Calculated properties

We ran PBE+D3(BJ) on a freestanding sheet of tin diselenide (double layer, interlayer rotation 180°, Se–Se eclipsed across the interface) and found that its bilayer binding energy is 0.196 J/m².
When BaSrMo2O6 (space group P4/mmm) is calculated with r²SCAN (remark: doubtful: it includes the strain energy of another functional's geometry), the ΔEf is -2.6 eV/atom.
We ran GGA-PBEsol on Pd2AgSn (space group Fm-3m) and found that its ΔEf is -0.4 eV/atom.
When InAlPAs (space group Pm) is calculated with GGA-PBE, the computed VBM–CBM gap is 0.8 eV.
When 1T-SnSSe is calculated with PBEsol+D3(BJ), the bulk modulus is 46 GPa.
We ran r2SCAN+D3(BJ) on TiMoSSe2Te (space group Pm) (2/2 SL) and found that its DOS near EF (about ±0.4 eV) is 0.314 states/eV per atom.
We ran r²SCAN on silver tantalate (space group R-3c) and found that its mh* (harmonic average over directions) is 1.804 mₑ.
We ran PET-OMAD-S (machine-learned potential) on Ga2SbAs (space group P-4m2) (3 + 3 superlattice) and found that its bulk modulus is 55 GPa.
We ran r²SCAN on Rb2Li2SeS (space group Pmm2) (3 + 3 superlattice) and found that its average volume per atom is 25 A^3/atom.
We ran GGA-PBEsol on TiNbRu2 (space group P4/mmm) and found that its DOS near EF (about ±0.4 eV) is 0.724 states/eV per atom.
When CuAu-ordered Ga2PAs (space group P-4m2) is calculated with GGA-PBEsol, the bulk modulus is 77 GPa.
When a freestanding sheet of VPO3 is calculated with LDA (remark: doubtful: a missing or small moment may come from starting with too little spin, or none), the electron affinity (EA) is 5.2 eV.
When Pd2CoNiSi4 (space group P2_1/m) (2/2 SL) is calculated with GGA-PBEsol, the average volume per atom is 13 A^3/atom.
We ran LDA on TaNbSb4 (space group P2/m) (1 + 1 superlattice) (remark: doubtful: it includes the strain energy of another functional's geometry) and found that its ΔEf is -0.3 eV/atom.
When MnFeCo4Ni2 (space group P3m1) (1/1 SL) is calculated with r²SCAN (remark: doubtful: it includes the strain energy of another functional's geometry), the ΔEf is 0.1 eV/atom.
When PtAg2Au2 (space group P2/m) (1/1 SL) is calculated with GGA-PBEsol, the ΔEf is 0.0 eV/atom.